| Crystal | Symmetry | Functional | Result |
|---|---|---|---|
| trigonal TlAl(SO4)2 | P-3 | r²SCAN, of the electrons alone, at long wavelengths | refractive index n 1.644; birefringence 0.019 |
| Ca center in 1e18 cm⁻³ doped Ga18In18N36 of thickness 250 nm | - | HSE06 with charge correction, band edges from PBE+U corrected to HSE06 | trap energy measured from the top of the valence band 0.5292 eV |
| trigonal PbSiTeO6 | P312 | r²SCAN+rVV10, averaged at 300 K | mean hole effective mass mh* 0.69 m₀ |
| rhombohedral CuAuSc2O4 | R-3m | HSE06 hybrid DFT | computed lowest direct bandgap 3.10 eV; density ρ 6.47 g/cm3; decomposition energy (negative if stable) 85 meV atom⁻¹ |
| cubic GaAcO3 | Pm-3m | r2SCAN meta-GGA | average volume per atom 12 Å³/atom |
| rhombohedral UTeO6 | R-3 | HSE06 hybrid DFT | computed lowest direct bandgap 3.39 eV |
| BAs, doped with 10^18.75 cm⁻³ Be, grown at 900 °C with anion share 1 | - | Our DFT code (r²SCAN) | log₁₀ of the free-hole density nh in cm⁻³ 18.75; log10 of the solid solubility limit in atoms/cm³ 19.52; supersaturation Δμ -0.358 eV |
| 800 °C-grown Ge with 10^19.7/cm³ Al doping | - | VASP (PBEsol with hybrid band edges) | log₁₀ of the free-hole density nh in cm⁻³ 19.70; log10 of the solid solubility limit in atoms/cm³ 20.35; supersaturation Δμ -0.359 eV |
| α-NaOH | - | r²SCAN+rVV10 | magnetic moment 0.0 μB/atom |
| BaMnSbO6 | P312 | r²SCAN+U | magnetic moment 0.2 μB/atom |
| tetragonal LaAg2Si2(101) slab | I4/mmm | DFT (PBE) | surface energy σ 1.2 J m⁻² |
| L12 ThRh3(110) slab | - | r²SCAN+rVV10 | vacuum work function 3.9 eV |